DFT results

HSE06 hybrid DFT predicts that Mg$_2$ScAg (No. 123) (remark: doubtful: it includes the strain energy of another functional's geometry) has a mixing energy relative to MgSc and MgAg in the Pm$\bar{3}$m structure of 37.98 meV/atom.